First-principles data

Compound, System, Functional, Remark, "Core-level Si 2p3/2 binding energy (from the vacuum level of the adsorbate-free surface, calibrated to one measured line) [eV]", Core-level Si 2p3/2 binding-energy shift (relative to the substrate's own line) [eV]
α-cristobalite SiO2(101) surface with 4.9 single silanol groups per nm², "Si atom (in C2H7OSi; bonded to O and 2 C, and to O of the surface) of the adsorbed product of the step O-SiMe2(NMe2)* + H2O → O-SiMe2(OH)* + HNMe2 (earlier: SiMe2(NMe2)2 binds at O-H and loses NMe2 as HNMe2), coverage 0.61 per nm²", PBEsol ΔSCF on r2SCAN+rVV10 geometries, "its lab check passed, but had no case like this; the product may have lower forms", 107.14, -1.26